DFT results

* YAlO3 [R-3c]: HSE06 calculated direct band gap 6.794 eV
* CuAu-I ordered InGaAs₂: PBEsol E_form -0.2 eV atom⁻¹